According to DFT (r2SCAN), YPd2Bi [Pmmn] has a lightness in the CIE L*a*b* color space of 76, a redness (a*) of 4, a CIE b* of 10 and a CIELAB chroma of 11.
According to DFT (r2SCAN), rhombohedral Cu4 S5 Sn2 [R-3m] has a lightness in the CIE L*a*b* color space of 69, a redness (a*) of -7, a CIE b* of -6 and a CIELAB chroma of 9.
At the DFT (r2SCAN) level, orthorhombic Pd1 Rh5 [Cmmm] shows a lightness in the CIE L*a*b* color space of 92, a redness (a*) of 1, a CIE b* of 3 and a CIELAB chroma of 3.
At the DFT (r2SCAN) level, tetragonal Ga4 Ir1 Pd3 Sr2 [P-4m2] shows a lightness in the CIE L*a*b* color space of 85, a redness (a*) of -3, a CIE b* of 9 and a CIELAB chroma of 9.
According to DFT (r2SCAN), MgAgSn2 [P4/mmm] has a lightness in the CIE L*a*b* color space of 89, a redness (a*) of -5, a CIE b* of 0.00 and a CIELAB chroma of 5.
According to DFT (r2SCAN), orthorhombic Ga1 In2 Sn2 Zn1 [Ibam] has a lightness in the CIE L*a*b* color space of 92, a redness (a*) of 0.00, a CIE b* of 0.00 and a CIELAB chroma of 0.00.
According to DFT (r2SCAN), cubic Cu2 Mg1 Zn1 [Fm-3m] has a lightness in the CIE L*a*b* color space of 79, a redness (a*) of 29, a CIE b* of 2 and a CIELAB chroma of 29.
At the DFT (r2SCAN) level, orthorhombic Bi2 O8 Ta1 Y1 [Cmmm] shows a lightness in the CIE L*a*b* color space of 50, a redness (a*) of -7, a CIE b* of -3 and a CIELAB chroma of 7.